DFT results

- Ag12AlSn3 [P4/mmm, tetragonal], gold-for-silver substitution (site 1 of 5), x_Au = 8.33%: DFT-r2SCAN avg. dopant–NN distance (12 neighbors) 2.895 angstrom, per-atom volume change ΔV/V0 -0.054 %
- perovskite SrFeO3, molybdenum-for-strontium substitution, 1 out of 7: DFT-PBEsol (remark: doubtful: the result may have an error that comes from the set-up or the analysis) avg. dopant–NN distance (12 neighbors) 2.396 angstrom
- 4H-BaCrO3 [P63/mmc, hexagonal], lutetium-for-barium substitution (site 1 of 2), 1 out of 8: DFT-r2SCAN (remark: not the ground state; doubtful: the result may have an error that comes from the set-up or the analysis) avg. dopant–NN distance (12 neighbors) 2.834 angstrom
- L12 Pt3Al, titanium-for-platinum substitution, x_Ti = 16.7%: DFT-r2SCAN avg. dopant–NN distance (12 neighbors) 2.767 angstrom, per-atom volume change ΔV/V0 1.446 %